Calculated properties

Within ωB97X-D3(BJ), the gas-phase abstraction Ir(acac)(cod) + OH → Ir(CH3C(O)CHC(CH2)O)(cod) + H2O (acac: acetylacetonate, cod: 1,5-cyclooctadiene) is found to have an activation entropy at 298 K and 1 bar (from separated reactants, doublet path) of -171.7 J/(mol K) and a zero-point contribution to the activation enthalpy (from separated reactants, doublet path) of 3.1 kJ/mol.
Within ωB97X-D3(BJ), the gas-phase reaction of Mo(N(CH3)2)4 with SiH4 to form Mo(N(CH3)2)3(SiH3) and HN(CH3)2 is found to have an activation entropy at 298 K and 1 bar (from separated reactants, triplet path) of -121.5 J/(mol K) and a zero-point contribution to the activation enthalpy (from separated reactants, triplet path) of 0.3 kJ/mol.